{"compound": "O-deficient site (V_O) with added F close to the a-HfO2/a-InGa3Zn2O8 interface", "system": "6.3 Å into the a-InGa3Zn2O8 from interface 1", "method": "r2SCAN meta-GGA", "remark": "one site in one model; a nearby site is lower; a lower state of another sort isn't counted; a lower structure may be missing; includes a wider rearrangement of the stack; not checked against measurements", "binding energy (positive if bound) relative to interstitial F 5.4 Å into the amorphous InGa3Zn2O8 (Fermi level at the VBM of amorphous InGa3Zn2O8) [eV]": 3.06}